DFT results

r2SCAN on HSE06 geometries run on alpha-Al2O3 [R-3c], Hf on Al's site next to Mg on Al's site, charge +1, spin 1/2, about C1 symmetry, nucleus: O with 3 Al at 1.86 to 1.95 Å and 1 Mg at 2.10 Å, 2.71 Å from the atom with the most spin (remark: in a test radical the isotropic part was over 25% off the all-electron value) finished: isotropic ¹⁷O hyperfine coupling a = -4.08 MHz, axial ¹⁷O hyperfine coupling b (A∥ = a + 2b) = -4.99 MHz
PBEsol on HSE06 geometries run on HfZrO4 [Pc], Ta on Hf's site next to interstitial O, polar orthorhombic phase, Hf and Zr in alternate (001) planes, charge -2, spin 1/2, about C1 symmetry, nucleus: O with 2 Zr at 2.07 to 2.17 Å, 1 Hf at 2.08 Å and 1 Ta at 2.65 Å, 2.65 Å from the atom with the most spin finished: isotropic ¹⁷O hyperfine coupling a = -3.55 MHz, axial ¹⁷O hyperfine coupling b (A∥ = a + 2b) = -0.39 MHz, quadrupole coupling eQVzz/h of ¹⁷O = -1.34 MHz, net spin on the atom (in its Voronoi cell) = 0.007 electrons
DFT-HSE06 run on monoclinic hafnium dioxide, (Sn_Hf–Al_Hf) defect complex, charge 0, spin 1/2, about C1 symmetry, nucleus: O with 1 Al at 1.93 Å and 2 Hf at 2.02 to 2.04 Å, 2.63 Å from the atom with the most spin (remark: a lower, rearranged state exists) finished: isotropic ¹⁷O hyperfine coupling a = -3.37 MHz, axial ¹⁷O hyperfine coupling b (A∥ = a + 2b) = -4.95 MHz, quadrupole coupling eQVzz/h of ¹⁷O = -0.62 MHz, field-gradient asymmetry η = 0.37, net spin on the atom (in its Voronoi cell) = 0.025 electrons, net s spin on the atom (in its PAW sphere) = 0.001 electrons